First-principles data

Within r²SCAN, Pd5Si (space group C2/m, monoclinic) is found to have an elastic stiffness constant C11 of 276 GPa, an elastic stiffness constant C12 of 126 GPa, an elastic stiffness constant C13 of 124 GPa, an elastic stiffness constant C22 of 246 GPa, an elastic stiffness constant C23 of 156 GPa and an elastic stiffness constant C33 of 236 GPa.
FeMnScB2 (space group I-4m2, tetragonal) was studied in r²SCAN, where its elastic stiffness constant C11 equals 268 GPa, its elastic stiffness constant C12 equals 197 GPa, its elastic stiffness constant C13 equals 92.7 GPa, its elastic stiffness constant C33 equals 389 GPa, its elastic stiffness constant C44 equals 146 GPa and its elastic stiffness constant C66 equals 199 GPa.
Within r²SCAN, Ag3AsS4 (space group Pmn2_1, orthorhombic) is found to have an elastic stiffness constant C11 of 62.6 GPa, an elastic stiffness constant C12 of 44.5 GPa, an elastic stiffness constant C13 of 26.8 GPa, an elastic stiffness constant C22 of 75.6 GPa, an elastic stiffness constant C23 of 46.2 GPa and an elastic stiffness constant C33 of 63.3 GPa.
IrHfSr2O6 (space group Fm-3m, cubic) was studied in r²SCAN, where its elastic stiffness constant C11 equals 374 GPa, its elastic stiffness constant C12 equals 97.2 GPa and its elastic stiffness constant C44 equals 64.8 GPa.